r2SCAN + Landauer transport gives the W2N (fcc metal with ordered N in half of its octahedral holes)(001) / bcc W(110) junction (lower crystal first, 3:8 ratio of surface cells, max. strain 2.3%, 8° between close-packed directions of adjacent crystals) (remark: this method missed its lab check on sharp joins of pure metals; an idealized interface; may not be converged; it has moments that may be an artifact; a lower structure may exist) a specific resistance (resistance × area) of 3.26 fΩ m², a mean electron reflection probability 1 − ⟨T⟩, incident from the bottom W2N lead of 70.0 %, a mean reflection coefficient for electrons arriving from the top W layer of 73.3 % and an area-normalized Landauer conductance of 0.2199 ×10¹⁵ S/m².

PBEsol + Landauer transport predicts that the asymmetric 45.0° grain boundary (4 -4 1)/(-1 -14 10) (Σ99) in L12 Al3Sc (remark: the same calculation in r2SCAN missed its lab check on pure metals' clean boundaries; a form of nearly equal energy has another resistance) has a specific resistance (resistance × area) of 2.01 fΩ m², a mean electron reflectivity seen from the (4 -4 1) grain of 53.3 %, a mean electron reflectivity seen from the (-1 -14 10) grain of 53.6 % and an area-normalized Landauer conductance of 0.2655 ×10¹⁵ S/m².

LAK + Landauer transport gives the fcc Cu(111) / 3 B atoms per nm² / fcc Cu(111) junction (listed from the bottom up, close-packed rows parallel, the two leads aligned) (remark: the same calculation in r2SCAN missed its lab check on sharp joins of pure metals; an idealized interface) a specific resistance (resistance × area) of 0.207 fΩ m², an average reflection probability R of 18.8 % and an area-normalized Landauer conductance of 0.9080 ×10¹⁵ S/m².

LAK + Landauer transport predicts that the asymmetric 12.7° tilt grain boundary about [110], (-6 6 7)/(-7 7 5) in bcc Mo (remark: the same calculation in r2SCAN missed its lab check) has a specific resistance (resistance × area) of 0.538 fΩ m², a mean electron reflectivity seen from the (-6 6 7) grain of 38.1 %, a mean electron reflectivity seen from the (-7 7 5) grain of 38.7 % and an area-normalized Landauer conductance of 0.7138 ×10¹⁵ S/m².

LAK + Landauer transport gives the bcc W(110) / 3.5 S atoms per nm² / bcc W(110) junction (listed from the bottom up, close-packed rows parallel) (remark: the same calculation in r2SCAN missed its lab check on sharp joins of pure metals; an idealized interface) a specific resistance (resistance × area) of 0.649 fΩ m², an average reflection probability R of 31.1 % and an area-normalized Landauer conductance of 0.4797 ×10¹⁵ S/m².

r2SCAN + Landauer transport gives the Σ93 (825)[11-2] symmetric tilt grain boundary in fcc Ir (remark: this method missed its lab check; may not be converged) a specific resistance (resistance × area) of 0.653 fΩ m², an average reflection probability R of 56.9 % and an area-normalized Landauer conductance of 0.8707 ×10¹⁵ S/m².

r2SCAN + Landauer transport predicts that the asymmetric 64° (7 -5 10)/(3 -1 22) interface in a bicrystal of C11b MoSi2 (remark: this method missed its lab check on pure metals' clean boundaries; sensitive to the cell, as the crystal has few channels) has a specific resistance (resistance × area) of 19.4 fΩ m², a mean electron reflectivity seen from the (7 -5 10) grain of 71.1 %, a mean electron reflectivity seen from the (3 -1 22) grain of 72.1 % and an area-normalized Landauer conductance of 0.03687 ×10¹⁵ S/m².

r2SCAN + Landauer transport predicts that fcc rhodium(111) electrodes sandwiching roughly 10 Å of melt-quenched TaN (mean of 3 small samples, listed from the bottom up, close-packed rows parallel, the two leads twinned) (remark: this method missed its lab check on sharp joins of pure metals; a learned potential made the glass; the film is partly ordered; it has moments that may be an artifact) has a specific resistance (resistance × area) of 5.34 fΩ m².

r2SCAN + Landauer transport predicts that the asymmetric 50.1° grain boundary (2 -3 0)/(-2 8 -7) (Σ39) in CsCl-type IrAl (remark: this method missed its lab check on pure metals' clean boundaries; may not be converged) has a specific resistance (resistance × area) of 8.74 fΩ m², a mean electron reflectivity seen from the (2 -3 0) grain of 73.1 %, a mean electron reflectivity seen from the (-2 8 -7) grain of 73.2 % and an area-normalized Landauer conductance of 0.08372 ×10¹⁵ S/m².

LAK + Landauer transport gives the metal/barrier/metal stack of fcc Cu(111), 4 atomic planes of NaCl-structure HfN(001), and fcc Cu(111) (bottom to top, 15:8:15 surface-cell matching, strain up to 1.8%, close-packed rows parallel, leads aligned) (remark: the same calculation in r2SCAN missed its lab check on sharp joins of pure metals; an idealized interface) a specific resistance (resistance × area) of 3.44 fΩ m², an average reflection probability R of 79.4 % and an area-normalized Landauer conductance of 0.2310 ×10¹⁵ S/m².

r2SCAN + Landauer transport predicts that the bcc Mo(110) / 7.1 O atoms per nm² / bcc W(110) junction (bottom-to-top order, ≤0.3% strain, close-packed directions aligned) (remark: this method missed its lab check on sharp joins of pure metals; an idealized interface) has a specific resistance (resistance × area) of 1.19 fΩ m², a mean electron reflectivity seen from the lower Mo of 61.4 %, a mean reflection coefficient for electrons arriving from the top W layer of 44.7 % and an area-normalized Landauer conductance of 0.4459 ×10¹⁵ S/m².

LAK + Landauer transport predicts that the symmetric tilt boundary on the (11-24) plane of hcp osmium, rotation axis [1-100] (remark: the same calculation in r2SCAN missed its lab check) has a specific resistance (resistance × area) of 1.30 fΩ m², an average reflection probability R of 65.3 % and an area-normalized Landauer conductance of 0.5005 ×10¹⁵ S/m².

LAK + Landauer transport gives NiAl (CsCl structure) Σ3 (44-5)/(-2-27)[1-10] ATGB (remark: the same calculation in r2SCAN missed its lab check on pure metals' clean boundaries) a specific resistance (resistance × area) of 0.455 fΩ m², a mean electron reflectivity seen from the (44-5) grain of 34.3 %, a mean electron reflectivity seen from the (-2-27) grain of 30.0 % and an area-normalized Landauer conductance of 0.7060 ×10¹⁵ S/m².

PBEsol + Landauer transport predicts that the asymmetric 90° grain boundary (1 -1 0)/(0 0 -1) in D023 Al3Zr (remark: the same calculation in r2SCAN missed its lab check on pure metals' clean boundaries; a form of nearly equal energy has another resistance) has a specific resistance (resistance × area) of 3.59 fΩ m², a mean electron reflectivity seen from the (1 -1 0) grain of 64.2 %, a mean electron reflectivity seen from the (0 0 -1) grain of 46.8 % and an area-normalized Landauer conductance of 0.1547 ×10¹⁵ S/m².

PBEsol + Landauer transport predicts that the asymmetric 43.1° grain boundary (3 -15 5)/(13 -9 3) (Σ37) in fluorite CoSi2 (remark: the same calculation in r2SCAN missed its lab check on pure metals' clean boundaries) has a specific resistance (resistance × area) of 2.80 fΩ m², a mean electron reflectivity seen from the (3 -15 5) grain of 69.4 %, a mean electron reflectivity seen from the (13 -9 3) grain of 69.5 % and an area-normalized Landauer conductance of 0.2476 ×10¹⁵ S/m².

PBEsol+SOC + Landauer transport gives the twin boundary on (213) in C11b WSi2 (remark: the same calculation in r2SCAN missed its lab check on pure metals' clean boundaries; sensitive to the cell, as the crystal has few channels) a specific resistance (resistance × area) of 16.6 fΩ m², an average reflection probability R of 71.9 % and an area-normalized Landauer conductance of 0.04339 ×10¹⁵ S/m².

r2SCAN + Landauer transport predicts that the (32-51) twin grain boundary in hcp hafnium (remark: this method missed its lab check) has a specific resistance (resistance × area) of 1.98 fΩ m², an average reflection probability R of 50.5 % and an area-normalized Landauer conductance of 0.2559 ×10¹⁵ S/m².

LAK + Landauer transport predicts that the bcc W(110) / 3 atomic planes of N-terminated rock-salt TiN(111) / fcc Cu(111) junction (stacking sequence from the bottom, 10:9:12 surface-cell match, coherency strain at most 2.2%, relative azimuthal rotation of close-packed rows between neighbours 0° then 29°) (remark: the same calculation in r2SCAN missed its lab check on sharp joins of pure metals; an idealized interface) has a specific resistance (resistance × area) of 8.10 fΩ m², a mean electron reflectivity seen from the lower W of 85.4 %, a mean reflection coefficient for electrons arriving from the top Cu layer of 90.3 % and an area-normalized Landauer conductance of 0.1084 ×10¹⁵ S/m².

r2SCAN + Landauer transport gives the symmetric tilt boundary on the (22-45) plane of hcp ruthenium, rotation axis [1-100] (remark: this method missed its lab check; may not be converged) a specific resistance (resistance × area) of 0.602 fΩ m², an average reflection probability R of 50.8 % and an area-normalized Landauer conductance of 0.8444 ×10¹⁵ S/m².

LAK + Landauer transport predicts that the bcc-Mo(110)/F/fcc-Cu(111) heterostructure with fluorine at an areal density of 7.8 atoms/nm² (lower crystal first, 11:14 ratio of surface cells, max. strain 1.7%, 4° between close-packed directions of adjacent crystals) (remark: the same calculation in r2SCAN missed its lab check on sharp joins of pure metals; an idealized interface) has a specific resistance (resistance × area) of 2.05 fΩ m², a mean electron reflectivity seen from the lower Mo of 69.2 %, a mean reflection coefficient for electrons arriving from the top Cu layer of 69.6 % and an area-normalized Landauer conductance of 0.3388 ×10¹⁵ S/m².

r2SCAN + Landauer transport gives the Σ7 (321)[-111] symmetric tilt grain boundary in rock-salt TiN (remark: this method missed its lab check on pure metals' clean boundaries; may not be converged) a specific resistance (resistance × area) of 1.05 fΩ m², an average reflection probability R of 57.4 % and an area-normalized Landauer conductance of 0.5448 ×10¹⁵ S/m².

PBEsol+SOC + Landauer transport gives the Σ65 (970)[001] symmetric tilt grain boundary in bcc Ta (remark: the same calculation in r2SCAN missed its lab check) a specific resistance (resistance × area) of 0.484 fΩ m², an average reflection probability R of 46.0 % and an area-normalized Landauer conductance of 0.9505 ×10¹⁵ S/m².

r2SCAN + Landauer transport gives the C54 TiSi2(001) / one sheet of graphene / bcc Mo(110) junction (listed from the bottom up, matched at 7:28:21 surface cells, strained by up to 2.9%, each crystal's close-packed rows turned from the last one's by 7° then 4°, with a the shortest axis and c the longest, taking the sheet's zigzag rows) (remark: this method missed its lab check on sharp joins of pure metals; an idealized interface) a specific resistance (resistance × area) of 4.70 fΩ m², a mean electron reflection probability 1 − ⟨T⟩, incident from the bottom TiSi2 lead of 68.3 %, a mean reflection coefficient for electrons arriving from the top Mo layer of 86.3 % and an area-normalized Landauer conductance of 0.1644 ×10¹⁵ S/m².

PBEsol + Landauer transport gives the asymmetric 105° grain boundary (-1 -7 0)/(0 0 1) in C49 ZrSi2 (remark: the same calculation in r2SCAN missed its lab check on pure metals' clean boundaries; may not be converged) a specific resistance (resistance × area) of 4.16 fΩ m², a mean electron reflectivity seen from the (-1 -7 0) grain of 48.8 %, a mean electron reflectivity seen from the (0 0 1) grain of 64.4 % and an area-normalized Landauer conductance of 0.1360 ×10¹⁵ S/m².